Calculated properties

Compound & Case & Theory & Remark & Result \\
\hline
bare (0001) face of ruthenium & reaction [C8H18O3P]H* + Ru(EtCp)2 → [C8H18O3P]Ru(EtCp)* + EtCpH (Ru(EtCp)2 = bis(ethylcyclopentadienyl)ruthenium) at a full inhibitor layer of octylphosphonic acid (bound by OctPO3H2 → PC8H18O3* + ½ H2; 5.7 per nm²), less one molecule per cell,, 1.57 nm² cell & optB88-vdW//r²SCAN+rVV10 & not checked against measurements; a product has no bond to the surface, and might desorb; the reference layer relaxed to a lower form & energy change of reaction from isolated reactants to adsorbed products 1.81 eV \\
bare amorphous HfO2 & reaction Ru(dmbd)(CO)3 → RuC9H10O3* (in which its C bonds to the surface's O; Ru(dmbd)(CO)3 = tricarbonyl(2,3-dimethylbutadiene)ruthenium), 1.19 nm² cell, gas at 10 Pa & transition-state theory on rev-vdW-DF2//r²SCAN+rVV10 & this method missed its lab check on sticking probabilities; one patch of a glass that a learned potential made & Arrhenius E$_a$ of the reaction from the adsorbed state at 250 °C 0.55 eV; log10 of the rate constant from the adsorbed state in s⁻¹ at 250 °C 6.4; log10(k$_{rev}$/s⁻¹) at 250 °C 6.9; log10 of the gross forward rate per site in s⁻¹ at 250 °C, not corrected for the reverse reaction 0.7 \\
amorphous SiO$_2$ film surface with an areal OH density of 4.1/nm² & reaction [C2H3O2]* + CoCp(CO)2 → [C2H3O2]Co(C5H5)(CO)* + CO (CoCp(CO)2 = dicarbonyl(cyclopentadienyl)cobalt) at a full inhibitor layer of acetic acid (bound by AcOH + OH* → C2H3O2* + H2O; 3.4 per nm²), 1.45 nm² cell, gas at 10 Pa & transition-state theory on rev-vdW-DF2//r²SCAN+rVV10 & not checked against measurements; one patch of a glass that a learned potential made; the slab has a lower form; with estimated vibrations & E$_a$ for desorption of the gaseous product (Arrhenius, 250 °C) 0.36 eV; log10 of the desorption rate constant of the gaseous product in s⁻¹ at 250 °C 11.4 \\
bare (110) face of tungsten & reaction C2H5S* → C2H4 + SH* at a full inhibitor layer of diethyl disulfide (bound by Et2S2 → 2 C2H5S*; 2.7 per nm²), 1.48 nm² cell & rev-vdW-DF2//r²SCAN+rVV10 & r2SCAN+rVV10 missed its lab check on layers' densities and losses; the product isn't quite the equation's & ΔE$_{rxn}$ (adsorbed products) 1.11 eV; energy of reaction to the separated products 1.07 eV \\
bare TiN(100) & reaction SiH3(NSi2H6) → SiH2(NSi2H6)* + H*, 1.16 nm² cell & r²SCAN+rVV10 & - & zero-point vibrational energy (ZPVE) correction to the transition-state energy vs separated reactants -0.06 eV \\
bare (111) face of copper & reaction C3H7O* + H2 → iPrOH + H* at a full inhibitor layer of isopropanol (bound by iPrOH → C3H7O* + ½ H2; 3.4 per nm²), 1.48 nm² cell, gas at 10 Pa & transition-state theory on rev-vdW-DF2//r²SCAN+rVV10 & r2SCAN+rVV10 missed its lab check on layers' densities and losses & log10 of the site-normalised net rate (s⁻¹) at 150 °C, parallel reactions not considered -3.2; log10 of the site-normalised net rate (s⁻¹) at 250 °C, parallel reactions not considered -2.0; log10 of the site-normalised net rate (s⁻¹) at 350 °C, parallel reactions not considered -1.3; log10 of the site-normalised net rate (s⁻¹) at 450 °C, parallel reactions not considered -0.7 \\
bare (111) face of iridium & reaction [C5H14NSi]* + MoO2Cl2 → Cl* + [C5H14NSi]MoO2Cl* at a full inhibitor layer of (dimethylamino)trimethylsilane (bound by SiMe3(NMe2) → SiC5H14N* + ½ H2; 1.9 per nm²), 1.59 nm² cell & optB88-vdW//r²SCAN+rVV10 & not checked against measurements & energy change of reaction from isolated reactants to adsorbed products -0.10 eV \\
amorphous Si$_3$N$_4$ surface with 4.3 F atoms and 4.3 NH groups per nm² & tetrakis(tert-butoxo)hafnium adsorbed, 1.16 nm² cell & r²SCAN+rVV10 & crowded by its periodic images; one patch of a glass that a learned potential made; the slab has a lower form & supercell dipole moment change due to adsorption, positive when the positive end points to the vacuum 0.45 e Å; ZPVE contribution to the adsorption energy 0.07 eV; harmonic ΔS of adsorption at 250 °C and 1 bar -246 J/(mol K) \\
4H-SiC(0001) with 1 ML of OH (one atop each surface Si) & (1-ethyl-1,4-cyclohexadiene)(ethylbenzene)ruthenium adsorbed, 0.98 nm² cell & r²SCAN+rVV10 & not checked against measurements; crowded by its periodic images; on the hexagonally stacked one of this polytype's two terraces & energy of molecular adsorption, with negative values meaning bound -0.90 eV \\
amorphous Al2O3 with 7.2 OH per nm² & reaction O-[C8H11O2Si]* + MoCl5 → O-MoCl4* + [C8H11O2Si]Cl at a full inhibitor layer of trimethoxy(phenyl)silane (bound by SiPh(OMe)3 + H* → SiC8H11O2* + CH4O; 1.8 per nm²), 1.11 nm² cell & rev-vdW-DF2//r²SCAN+rVV10 & not checked against measurements; a product has no bond to the surface, and might desorb; one patch of a glass that a learned potential made; the slab has a lower form & energy change of reaction from isolated reactants to adsorbed products -0.94 eV \\